DFT results

When PbTiO3 (R3m) is calculated with r²SCANh, the theoretical band gap is 3.34 eV.

We ran DFT (r2SCAN) on NH4In4I5 (P-4) and found that its density is 4.71 g/cm³, its energy above competing phases is 35 meV/atom and its cohesive energy is 2.63 eV/atom.

We ran DFT (r2SCAN) on cubic TcGe (P2₁3) (spin-orbit: if heavy) and found that its logarithmic mean energy of the phonons that couple in r2SCAN, with any correction for spin-orbit coupling is 17.3 meV, its London penetration depth without defects in r2SCAN, with any correction for spin-orbit coupling is 85 nm, its coherence length without defects in r2SCAN, with any correction for spin-orbit coupling is 96 nm, its spread of the superconducting gap over the Fermi surface in r2SCAN, with any correction for spin-orbit coupling is 31 %, its product of λ and the phonons' mean square energy in r2SCAN, with any correction for spin-orbit coupling is 222 meV² and its depairing current density without defects is 14 MA/cm².

We ran r²SCAN+rVV10 on AuInS2 (I-42d) and found that its net moment is 0.00 μB per atom.